With HSE06 (relaxed in HSE06), we obtain for single hydrogen atom at an oxygen vacancy site in amorphous In-Ga-Zn oxide, cation ratio In:Ga:Zn = 1:3:2 (mean over sites, Fermi level at the conduction band minimum, against ½O2 and ½H2) (remark: a learned potential made the glass; not checked against measurements; some of its traps are shallow in r2SCAN, and may ionise in a larger cell) a formation energy (charge -1) of 4.44 eV.
Calculations on the gas-phase dissociative ionization e⁻ + AlMe2(StBu) → AlMe2⁺ + StBu + 2 e⁻ with B2GP-PLYP-D3(BJ)//ωB97X-D3(BJ) (remark: not checked against measurements) yield a thermochemical threshold energy at 0 K of 10.05 eV.
Calculations on a 4-layer stack of H-MoTe2 in AbA BcB CaC AbA stacking (site order bottom to top, uppercase = anion, symmetric double-gate doping, Tel = 300 K, fixed ions) with DFT (LDA) (remark: not checked against measurements; rough if the carriers fill a light pocket) yield a Fermi level minus the valence band maximum with 3×10¹³ holes per cm² of 20 meV, a Fermi level minus the valence band maximum with 1×10¹³ holes per cm² of 45 meV, a Fermi level minus the valence band maximum with 0.3×10¹³ holes per cm² of 76 meV, a Fermi level minus the conduction band minimum with 0.3×10¹³ electrons per cm² of -69 meV, a Fermi level minus the conduction band minimum with 1×10¹³ electrons per cm² of -36 meV and a Fermi level minus the conduction band minimum with 3×10¹³ electrons per cm² of 0 meV.
With RPBE on r2SCAN geometries, we obtain for Os on Ru's site at the top of the slip by 1/3[1-100] on (0001) in Ru (P63/mmc) (remark: not checked against measurements) a segregation energy (on the site nearest the fault plane, negative if bound) of 0.066 eV and a segregation energy (on the lowest site near the fault, negative if bound) of -0.014 eV.
Calculations on the gas-phase reaction BH2I → BHI + H with a collision-limit estimate on ωB97M(2)//PBE0-D3(BJ) with Lindemann falloff (remark: not checked against measurements) yield a log10 of an upper bound on the rate constant in s⁻¹ (300 °C, in 100 Pa of N2) of -27.5.
Calculations on calcium nickel silicide (CaNi2Si) (P63/mmc, no. 194) (r2SCAN-optimized geometry) with LAK yield a product ρλ of resistivity and mean free path (constant mean free path, along a) of 7.55 ×10⁻¹⁶ Ω m², a product ρλ of resistivity and mean free path (constant mean free path, along c) of 34.5 ×10⁻¹⁶ Ω m² and a product ρλ of resistivity and mean free path (constant mean free path, from the conductivity's mean over directions) of 10.2 ×10⁻¹⁶ Ω m².
Calculations on calcium silver germanide (CaAg2Ge2) (I4/mmm, no. 139) with TASK (remark: not checked against measurements) yield a Fermi surface area summed over both spins of 19.3 Å⁻², a mean Fermi velocity of 9.88 ×10⁵ m/s and a density of states at the Fermi level of 0.252 states/(eV atom).
Calculations on thermal ALD of rhodium on the (111) surface of rhodium by sequential exposure to [Rh(η5-C5H4Et)(η4-1,3-cyclohexadiene)] and H2O2 (doses: 10 Pa for 2 s then 100 Pa for 10 s, with 5 s purges, chd: 1,3-cyclohexadiene) with a mean-field microkinetic model on rev-vdW-DF2 (worse than guessing on published processes) (remark: this model missed its lab check; depends on steps whose barriers are unknown; the model has no sink for the precursor's carbon, so any that stays limits growth; no sign that the precursor is stable; rests on which adsorbates are assumed to crowd each other; the precursor may go on decomposing, so the real window may end far lower; the film may be impure) yield a highest temperature of the ALD window (scanned from 50 to 400 °C) of 400 °C.
Calculations on PdTl2 (I4/mcm) (r2SCAN structure) with r2SCAN + Boltzmann transport with a constant relaxation time (remark: this method missed its lab check on Hall coefficients for a constant mean free path; the mean Hall coefficient's sign depends on the scattering that is assumed) yield an ordinary weak-field Hall coefficient at 295 K (negative if electron-like) (field along a) of 0.824 ×10⁻¹⁰ m³/C, an ordinary weak-field Hall coefficient at 295 K (negative if electron-like) (field along c) of -0.834 ×10⁻¹⁰ m³/C and an ordinary weak-field Hall coefficient at 295 K (negative if electron-like) (averaged over directions) of 0.272 ×10⁻¹⁰ m³/C.
With PBE0-D3(BJ)//ωB97X-D3(BJ), we obtain for the gas-phase dissociative electron attachment e⁻ + SiMe(NCO) → SiMe + NCO⁻ (remark: not checked against measurements) a thermochemical threshold energy at 0 K of 1.34 eV.
Calculations on gaseous SeO2F (name: fluorodioxoselenium) with r2SCAN-D4//ωB97X-D3(BJ) (remark: this method's mean absolute error is over its lab check's limit) yield an adiabatic electron affinity of 4.11 eV.
Calculations on the aqueous cleavage of the Si-O bond of Si(OH)3-OH by H2O2 (keeping its O-O bond) (3 further explicit waters, etchant at 1 mol/L, associative path) with B3LYP-D4/C-PCM (remark: this method missed its lab check) yield a Gibbs energy rise at 25 °C (between the two points that set ωB97M-V's barrier) of 75.5 kJ/mol.